AgAl<sub>2</sub>OCl<sub>5</sub> (space group #61)
functional: r2SCAN
mean Bader basin volume V<sub>Bader</sub> of Ag: 22.2 Å3
mean Bader basin volume V<sub>Bader</sub> of Al: 4.2 Å3
mean Bader basin volume V<sub>Bader</sub> of O: 18.4 Å3
mean Bader basin volume V<sub>Bader</sub> of Cl: 34.6 Å3

Ba<sub>2</sub>Bi<sub>2</sub>O<sub>5</sub> (space group #14)
functional: r2SCAN
mean Bader basin volume V<sub>Bader</sub> of Ba: 23.9 Å3
mean Bader basin volume V<sub>Bader</sub> of Bi: 21.9 Å3
mean Bader basin volume V<sub>Bader</sub> of O: 15.6 Å3